Q: What does r²SCAN give for Sc4MgRu3 [P4/mmm, tetragonal]?
A: The intensity reflection coefficient at 450 nm is 41 %, the intensity reflection coefficient at 550 nm is 49 %, the intensity reflection coefficient at 633 nm is 54 % and the intensity reflection coefficient at 650 nm is 55 %.